Calculated properties

- FeAmO3 (space group Pnma): r²SCAN+U volume 12 Å³ per atom
- HfIr<sub>2</sub>Sb<sub>2</sub>Zr (space group Pm): DFT-r2SCAN volume 21 Å³ per atom